zinc blende gallium(III) antimonide, interstitial magnesium, +2 charge state, 1 × 10²⁰ defects per cm³, excluding phonon scattering by free carriers; PBEsol (partly with r2SCAN force constants) + T-matrix and Boltzmann transport (remark: the same calculation in r2SCAN missed its lab check on dopants that give free carriers; the defect's scattering is probably a little low; the host's gap nearly or wholly closes in this functional); ⟨τph-def⁻¹⟩ at 0.5 THz (IFC perturbation only) 0.0090 ns⁻¹; ⟨τph-def⁻¹⟩ at 1 THz (IFC perturbation only) 0.47 ns⁻¹; ⟨τph-def⁻¹⟩ at 1.5 THz (IFC perturbation only) 22 ns⁻¹; ⟨τph-def⁻¹⟩ at 2 THz (IFC perturbation only) 41 ns⁻¹; ⟨τph-def⁻¹⟩ at 3 THz (IFC perturbation only) 33 ns⁻¹